When Fe<sub>2</sub>Rh<sub>4</sub>Pt<sub>3</sub> (No. 12) is calculated with TM (remark: not the ground state), the magnetic moment is 0.83 μB/atom. When a (100)-oriented surface of SrMnSi (No. 129) (7.9 Å film) is calculated with r2SCAN, the magnetic moment is 0.80 μB/atom. We ran r2SCAN on Ni5Co3Cu3 (Cm) and found that its magnetic moment is 0.79 μB/atom. We ran PBEsol on a (110)-oriented surface of Fe<sub>2</sub>Co<sub>5</sub>Ni<sub>2</sub>Si (No. 123) (3.5 Å film) and found that its magnetic moment is 1.39 μB/atom. We ran PBEsol on Mn<sub>8</sub>Co<sub>4</sub>SiGe<sub>3</sub> (No. 215) and found that its magnetic moment is 0.75 μB/atom. When CuNb<sub>2</sub>O<sub>6</sub> (copper niobate) (No. 2) is calculated with HSE06 (remark: not the ground state), the magnetic moment is 0.11 μB/atom. When a (110)-oriented surface of MgNbCo<sub>2</sub> (No. 225) (10.6 Å film) is calculated with LDA, the magnetic moment is 0.00 μB/atom. We ran EV93 on a (11-20)-oriented surface of La<sub>2</sub>CoAlO<sub>6</sub> (No. 148) (5.4 Å film) and found that its magnetic moment is 0.20 μB/atom. We ran LDA+U+SOC on GdYPd6In (P3m1) and found that its magnetic moment is 0.79 μB/atom. When a (11-20)-oriented surface of MnFePdNi (No. 156) (6.4 Å film) is calculated with PBEsol (remark: doubtful), the magnetic moment is 0.95 μB/atom. When a (110)-oriented surface of Rb<sub>2</sub>CoO<sub>3</sub> (No. 64) (7.8 Å film) is calculated with WC (remark: not the ground state), the magnetic moment is 0.49 μB/atom. We ran HSE06 on a (010) film of Sc2NiAs (about 9 Å thick (on the ordered crystal's own axes), with Pt for the outermost Ni) and found that its magnetic moment is 0.05 μB/atom. When a (001)-oriented surface of RbTiSe<sub>2</sub> (No. 15) (11.0 Å film) is calculated with HSE06, the magnetic moment is 0.25 μB/atom. When MoCo<sub>5</sub>Pt<sub>6</sub> (No. 71) is calculated with r2SCAN (remark: doubtful), the magnetic moment is 0.85 μB/atom. When a (10-11)-oriented surface of Co<sub>4</sub>Pd (No. 164) (8.8 Å film) is calculated with r2SCAN, the magnetic moment is 1.58 μB/atom. When a (110)-oriented surface of MnFeNi<sub>2</sub> (No. 47) (6.0 Å film) is calculated with PBEsol (remark: not the ground state), the magnetic moment is 1.81 μB/atom. When a (100)-oriented surface of U<sub>2</sub>SbN<sub>2</sub> (No. 139) (5.7 Å film) is calculated with PBEsol+D3(BJ)-ATM, the magnetic moment is 0.72 μB/atom. We ran PBEsol on Mn<sub>3</sub>Co<sub>2</sub>Ge<sub>3</sub> (No. 193) and found that its magnetic moment is 1.14 μB/atom. When Fe13Si2 (C2/m) is calculated with TASK, the magnetic moment is 2.19 μB/atom. When a two-dimensional crystal of CdMn<sub>2</sub>Br<sub>6</sub> (No. 162) (2 layers) is calculated with rVV10, the magnetic moment is 1.11 μB/atom. When a (010)-oriented slab of Mn<sub>2</sub>Rh<sub>3</sub>Ge (about 13 Å thick (on the ordered crystal's own axes), with Fe for the outermost Mn) is calculated with HSE06, the magnetic moment is 1.60 μB/atom. When TiBr2I (Ama2) is calculated with r2SCAN+D3(BJ), the magnetic moment is 0.04 μB/atom. We ran LDA on the (11-20) surface of CaMn2Sb2 (P-3m1) (4.2 Å film) (remark: not the ground state) and found that its magnetic moment is 1.50 μB/atom. We ran vdW-DF-C09 on the (001) surface of ZnVO3 (P-1) (10.0 Å film) and found that its magnetic moment is 0.20 μB/atom. We ran r2SCAN on a (010)-oriented surface of Mn<sub>6</sub>Co<sub>5</sub>Ge (No. 65) (18.1 Å film) and found that its magnetic moment is 2.34 μB/atom. When a (100)-oriented surface of Cd<sub>4</sub>FeOSe<sub>4</sub> (No. 82) (4.5 Å film) is calculated with HSE06, the magnetic moment is 0.40 μB/atom. When MnCoPdAu<sub>6</sub> (No. 8) is calculated with PBEsol, the magnetic moment is 0.68 μB/atom. When SrMoF<sub>6</sub> (No. 5) is calculated with PBEsol, the magnetic moment is 0.25 μB/atom. We ran HSE06 on HfVSn<sub>2</sub>O<sub>8</sub> (No. 71) and found that its magnetic moment is 0.08 μB/atom. We ran r2SCAN+rVV10 on a (110)-oriented surface of Cs<sub>2</sub>RbFeF<sub>6</sub> (No. 225) (13.0 Å film) and found that its magnetic moment is 0.50 μB/atom. When FeRuRh<sub>8</sub>Ni<sub>2</sub> (No. 8) is calculated with PBEsol, the magnetic moment is 0.44 μB/atom. When Cr<sub>3</sub>W<sub>3</sub>Pt<sub>2</sub> (No. 155) is calculated with HSE06, the magnetic moment is 0.76 μB/atom.